DFT results

barium cadmium sulfide BaCdS$_{2}$ (Pnma), neutral missing Cd atom, supercell size: 32 atoms
functional: DFT (PBEsol)
greatest distance moved by any host atom: 0.477 angstrom

Y$_{8}$GeP$_{3}$Te$_{4}$ (R$\bar{3}$m), neutral Y interstitial, supercell size: 32 atoms
functional: r2SCAN meta-GGA
greatest distance moved by any host atom: 0.401 angstrom

Ca-Mg-Cu compound Ca$_{2}$MgCu$_{2}$ (P$\bar{3}$m1), neutral N in an interstitial position, supercell size: 30 atoms
functional: r2SCAN meta-GGA
greatest distance moved by any host atom: 0.472 angstrom

Hf3VC2As2 (P3m1), neutral H interstitial, 32-atom cell
functional: r2SCAN meta-GGA
greatest distance moved by any host atom: 0.137 angstrom